Calculated properties

We ran HSE06 on Mg-site Al paired with a Mg vacancy defect in rock-salt magnesium monoxide (charge +1, spin 1, about C2v symmetry, nucleus: Mg with 6 O at 2.05 to 2.14 Å, 2.14 Å from the atom with the most spin, mean of 4 alike) (remark: the isotropic part lacks core polarization) and found that its ²⁵Mg Fermi contact term a_iso is 1.07 MHz and its ²⁵Mg axial hyperfine parameter b (A∥ = a + 2b) is -0.11 MHz.